DFT results

[MACE-MPA-0 (machine-learned potential)] Ti2SiO6 in C2: SiO2–TiO2 mixing energy (P3221 endmembers as reference) = 19.88 meV/atom